{"formula": "α-cristobalite SiO2(101) with 4.9 single silanols per nm²", "case": "band of the Si-O stretch of OH bonded to Si (mixed with the motion of the slab's own bonds; bend of OH bonded to Si; the higher in wavenumber of 2 such; 2 modes per cell) at the reacting site after the step O-SiH2I* + H2O → O-SiH2(OH)* + HI (earlier: SiH2I2 binds at O-H and loses I as HI), 1.6 nm² cell", "xc": "GGA-PBEsol", "remark": "not checked against measurements; the product may have lower forms; rough, from few k-points", "total in-plane IR intensity per cell (both components added) [km/mol]": 100}